Calculated properties

When the (10-10) surface plane of Ba3HfTi2O9 (P-3m1, No. 164) (sites: 1) is calculated with the study of adsorption in the RPA (on RPBE's orbitals and r2SCAN's structures), the adsorption energy of CO in the RPA is -0.22 eV.
We ran RPA, on RPBE's structures on the (001) surface plane of Ru3PtAl4 (Pmmm, No. 47) and found that its adsorption energy of CO in the RPA is -1.85 eV.
When the (10-14) surface plane of HfTiN2 (R-3m, No. 166) (sites: 2) is calculated with RPA, on RPBE's structures, the adsorption energy of CO in the RPA is -0.55 eV.
When the (0001) surface plane of Pt3Ag (R-3m, No. 166) is calculated with RPA, on RPBE's structures, the adsorption energy of CO in the RPA is -1.25 eV.
We ran the study of adsorption in the RPA (on RPBE's orbitals and r2SCAN's structures) on the (111) surface plane of fluorite cadmium fluoride (sites: 1) and found that its adsorption energy of CO in the RPA is -0.15 eV.
We ran RPA, on RPBE's structures on the (112) surface plane of ThPdAuSi2 (I-4m2, No. 119) (sites: 2) and found that its adsorption energy of CO in the RPA is -0.56 eV.
We ran RPA, on RPBE's structures on the (011) surface plane of HfNb2C2 (Immm, No. 71) and found that its adsorption energy of CO in the RPA is -1.98 eV.
We ran RPA, on RPBE's structures on the (100) surface plane of RhAuSn2 (C2/m, No. 12) and found that its adsorption energy of CO in the RPA is -0.79 eV.
When the (010) surface plane of HfTaSnB3 (Cmcm, No. 63) (sites: 1) is calculated with the study of adsorption in the RPA (on RPBE's orbitals and r2SCAN's structures), the adsorption energy of CO in the RPA is -0.06 eV.
When the (001) surface plane of Ba3Sn2O7 (I4/mmm, No. 139) (sites: 1) is calculated with the study of adsorption in the RPA (on RPBE's orbitals and r2SCAN+rVV10's structures), the adsorption energy of CO in the RPA is -0.08 eV.